Computed values

At the r2SCAN level, a Sn atom occupying a Ge lattice site in Ge₆Ir₇Y₄ in No. 229 (8.33% Sn) shows a unit cell dimension a of 8.393 Å, a ⟨d⟩ from the doped site to its 5 NNs of 2.705 Å and a relative change in mean atomic volume of 1.198 %. According to PBEsol, the (010) surface of Be2CdSe3 in Fdd2 (5.8 Å film) has an ionization potential of 5.68 eV. At the HSE06 level, the (100) surface of HfNiRuSi₂ in No. 119 (7.6 Å film) shows a calculated Eg of 0.00 eV. At the HSE06 level, the (100) surface of YNiGe2 in Cmcm (4.0 Å film) shows an electron work function of 4.04 eV. According to PET-MAD-S 1.6+D3(BJ) (machine-learned potential), a neutral La self-interstitial in AtLaS in No. 166 (24-atom cell, from the pure elements) has a formation energy of -1.52 eV. According to r2SCAN, Ge substituting for Pb (3-fold site) in Pb3O4 in P42/mbc (1 in 12) has a length of lattice vector c of 6.594 Å, a ⟨d⟩ from the doped site to its 3 NNs of 1.927 Å and a relative change in mean atomic volume of -1.969 %. According to r2SCAN+SOC, neutral antisite Zn on the Ta sublattice (site 2 of 2) in Ir₅Ta₄Zn in No. 123 (40-atom cell) has a mean density of states in a window of roughly ±0.4 eV centred on EF of 0.619 states/eV per atom. According to r2SCAN, the (110) surface of AlO₂Rb in No. 122 (7.9 Å film) has a surface energy per unit area of 1.27 J/m2. At the r2SCAN+rVV10 level, AsAuC₂Mn₄ in No. 187 shows a mean density of states in a window of roughly ±0.2 eV centred on EF of 0.385 states/eV per atom, a spin polarization near EF of -6.85 % and a largest local spin magnetic moment μ_spin of 2.745 μ_B. According to AM05, AgPd₂V in No. 123 has a mean density of states in a window of roughly ±0.4 eV centred on EF of 0.873 states/eV per atom. At the r2SCAN level, ordered Mg₀.₅Cd₀.₅Zn₂Rh₄Ge in No. 139 shows a crystal density of 10.23 g/cm3, an average nearest-neighbour interatomic distance of 2.589 Å, a unit cell dimension a of 6.024 Å, a length of lattice vector c of 12.23 Å, an average distance from Mg to its 8 nearest neighbors of 2.662 Å and an average distance from Cd to its 8 nearest neighbors of 2.692 Å. At the LAK level, ordered MgSb₀.₅As₁.₅ in No. 36 shows a lowest photon energy hν with α ≥ 10 μm⁻¹ of 1.691 eV, a power reflection coefficient at 589 nm of 31.57 %, a refractive index at 589 nm of 3.277, a k (589 nm) of 0.928, a refractive index at 193 nm of 1.602 and a k (193 nm) of 2.218. At the PBEsol level, the (10-10) surface of Al₆CoGa₂ in No. 189 (5.9 Å film) shows an electron work function of 4.43 eV. At the r2SCAN+D3(BJ) level, ordered MoS₁.₇₅Te₀.₂₅ in No. 156 shows a unit cell dimension a of 3.211 Å and a length of lattice vector c of 25.14 Å. At the r2SCAN+SOC level, the (100) surface of Rh₂YZn₄ in No. 136 (11.0 Å film) shows an electron work function of 4.10 eV. According to r2SCAN, an Ag atom occupying an Au lattice site in AuLa₂Ni₄Sb₃ in No. 115 (1 in 4) has a unit cell dimension a of 4.444 Å, a length of lattice vector c of 10.00 Å, a ⟨d⟩ from the doped site to its 4 NNs of 2.559 Å and a relative change in mean atomic volume of -0.023 %.